Computed values

Crystal  Space group  Functional  Remark  RPBE-calculated ΔE_ads(O) − ΔE_ads(CO) [eV]
BaPtSn3  I4mm  RPBE  +0.67 eV on another face  1.10